{"compound": "Cu2CoMnO4", "space_group": "No. 119", "system": "+1% biaxial strain in the (001) plane, other dimensions held", "method": "GGA-PBEsol", "net magnetization [μB/atom]": 0.58}
{"compound": "MnFeSn", "space_group": "P63/mmc", "method": "r²SCAN", "net magnetization [μB/atom]": 1.89}
{"compound": "L12 FeNi3", "space_group": "Pm-3m", "expt.": "saturation moment per atom = 1.2 μB (Cu3Au type, 0 K, ordered state)", "method": "optB88-vdW", "net magnetization [μB/atom]": 1.19}
{"compound": "Ba2NbRuO6", "space_group": "No. 225", "method": "r²SCAN", "net magnetization [μB/atom]": 0.10}
{"compound": "Ti2CrMoAl12", "space_group": "No. 123", "system": "+1.5% uniaxial strain along [100]", "method": "GGA-PBEsol", "net magnetization [μB/atom]": 0.10}
{"compound": "Ti2NbVO8", "space_group": "Immm", "system": "-2.4% biaxial strain in the (010) plane, other dimensions held", "method": "GGA-PBEsol", "net magnetization [μB/atom]": 0.16}
{"compound": "Mn2P", "space_group": "No. 189", "method": "GGA-PBEsol", "net magnetization [μB/atom]": 1.13}
{"compound": "VFe3N", "space_group": "No. 123", "system": "-1.5% biaxial strain in the (110) plane", "method": "GGA-PBEsol", "remark": "doubtful", "net magnetization [μB/atom]": 0.74}